Computed values

* RuRh₇ (space group Fm-3m, No. 225), neutral vacancy on the Rh sublattice (next to 10 Rh and 2 Ru), periodic cell with 32 atoms: DFT (PBEsol) N(E) within ~0.4 eV of EF 1.315 states/eV per atom
* Au₂Ag₃ (space group I4/mmm, No. 139), In-on-Ag substitution (next to 8 Ag and 4 Au), 1-in-15 replacement: HSE06 hybrid DFT N(E) within ~0.4 eV of EF 0.224 states/eV per atom